Computed values

At the rev-vdW-DF2 level, Sn3SeS5 (R3) shows a calculated smallest direct gap of 1.335 eV.
At the PET-MAD-S 1.6 (machine-learned potential) level, FrLuSe₂ (R3̄m) (remark: without LO-TO splitting) shows a highest zone-center phonon of 160 cm-1.